Simulation summary

With revPBE0, we obtain for rhombohedral Tl6WO12 [R-3, rhombohedral] (+6.75% shear strain between [11-20] and [0001]) a strong optical absorption onset E_onset at 10 μm⁻¹ of 3.389 eV, a reflectivity at 589 nm of 18.28 %, an index of refraction n for 589 nm light of 2.493, a 589 nm extinction coefficient of 0.002, an index of refraction n for 193 nm light of 1.913 and a 193 nm extinction coefficient of 1.300.
With HSE03, we obtain for monoclinic HfTaSe3Te [Pm, monoclinic] a calculated band gap E_g of 0.0 eV.
With HSE06+D3, we obtain for monoclinic C6N6O3 [P2_1, monoclinic] (at 4 GPa) (remark: doubtful: it relaxed to a cell whose proportions differ from the given one's by over 8%) a mean atomic volume of 11 Å3/atom.
Calculations on Cs2SnCl5Br [I4mm] (on the lattice of Cs2GeCl5Br) with PET-MAD-S 1.6 (machine-learned potential) yield a stiffness matrix element C44 of 10.67 GPa, a Poisson's ratio (Hill) of 0.286, a polycrystalline longitudinal elastic wave velocity v_l of 2.541 km/s, a polycrystalline shear wave velocity of 1.390 km/s and an elastic-constant Debye temperature T_D of 146.4 K.
With vdW-DF-cx, we obtain for orthorhombic NaCu3ZrSe2S2 [Cmm2, orthorhombic] a hole effective mass m_h* harmonically averaged over directions of 1.034 m₀.
Calculations on monoclinic Na5BiO5 [C2/m, monoclinic] with SevenNet-0 (machine-learned potential) yield a bulk modulus B of 58 GPa.
Calculations on tetragonal LuScCu2O2Se2 [P4mm, tetragonal] (-1.5% uniaxial strain along [110]) with r2SCAN meta-GGA yield a mean transverse normal strain of 0.463 %.
With WC, we obtain for Cd4ZnS5 [I-4m2] a calculated band gap E_g of 1.3 eV.